Computed values

A defect pair of a scandium-on-hafnium substitution and an interstitial copper atom in monoclinic hafnium dioxide (charge +1, spin 1/2, about C1 symmetry, nucleus: Hf with 7 O at 2.04 to 2.27 Å, 3.76 Å from the atom with the most spin) was studied in DD-PBE0 on HSE06 geometries, where its net spin on the atom (in its Voronoi cell) equals 0.003 electrons. A defect pair of a boron-on-carbon substitution and a scandium-on-silicon substitution in 4H-carborundum in P6<sub>3</sub>mc, no. 186 (4H polytype, charge -1, spin 1/2, on the hexagonal site of C and the quasi-cubic site of Si, about Cs symmetry, nucleus: Si with 4 C at 1.88 to 1.89 Å, 3.28 Å from the atom with the most spin) was studied in r2SCAN on HSE06 geometries, where its net spin on the atom (in its Voronoi cell) equals 0.002 electrons.